Simulation summary

## Ni4Cu3Sn in Pmma
DFT-r2SCAN results
reflectivity at 450 nm: 51 %
reflectivity at 550 nm: 57 %
reflectivity at 633 nm: 62 %
reflectivity at 650 nm: 63 %

## Sc$_{2}$Pd$_{3}$Au$_{2}$ in C2/m
DFT-r2SCAN results
reflectivity at 450 nm: 46 %
reflectivity at 550 nm: 46 %
reflectivity at 633 nm: 47 %
reflectivity at 650 nm: 47 %

## ScRu2Ga in P4/mmm
DFT-r2SCAN results
reflectivity at 450 nm: 43 %
reflectivity at 550 nm: 42 %
reflectivity at 633 nm: 47 %
reflectivity at 650 nm: 49 %

## CaSn$_{2}$Te$_{4}$ in Cmcm
r2SCAN+rVV10 results
reflectivity at 450 nm: 51 %
reflectivity at 550 nm: 47 %
reflectivity at 633 nm: 49 %
reflectivity at 650 nm: 49 %